Calculated properties

MS-PBEl predicts that C₇H₁₀O₅ (P2₁, No. 4) (remark: doubtful) has a harmonic mean of the directional hole effective masses of 8.426 m_0.
rVV10 gives CHF₃ (P6₃, No. 173) (at 3 GPa) (remark: doubtful) a harmonic mean of the directional hole effective masses of 6.215 m_0.
r²SCAN predicts that ordered Cd₀.₆Hg₀.₄S₀.₈Se₀.₂ (I-4m2, No. 119) has a harmonic mean of the directional hole effective masses of 0.208 m_0.
r²SCAN predicts that NaAgTa₂N₄ (C2, No. 5) (C2-ordered) (remark: doubtful) has a harmonic mean of the directional hole effective masses of 1.821 m_0.
r²SCAN predicts that Be₂Mg₃Se₂Te₃ (R3m, No. 160) ((0001) in-plane biaxial strain of +1%) has a harmonic mean of the directional hole effective masses of 0.505 m_0, an energy difference ΔE with respect to the unstrained lattice of 1.442 meV/atom and a mean in-plane stress (negative in compression) of 0.865 GPa.
HLE16 gives Mg₃Zn₄Se₇ (R3m, No. 160) a harmonic mean of the directional hole effective masses of 0.924 m_0.
PBEsol gives CaPbSeO₆ (P312, No. 149) (remark: doubtful) a harmonic mean of the directional hole effective masses of 4.266 m_0.
LAK predicts that SnZrTi₂O₈ (P422, No. 89) (remark: doubtful) has a harmonic mean of the directional hole effective masses of 2.167 m_0.